| Compound | Symmetry | Case | Method | Result |
|---|---|---|---|---|
| Sc6Bi2SbTe3 | C2/m | - | HSE06 hybrid DFT | electronic DOS in a window of about ±0.4 eV centered on the Fermi energy 0.460 states/eV per atom |
| UIrAl | P-62m | - | DFT (PBEsol) | formation energy -0.55 eV/atom |
| CuInHf2O6 | R3 | - | MACE-MPA-0 (machine-learned potential) | K0 140 GPa |
| Ti3Zr3VBi2 | P-62m | at the lattice parameters of Hf3Zr3VBi2 | SOGGA | electronic DOS in a window of about ±0.2 eV centered on the Fermi energy 1.002 states/eV per atom |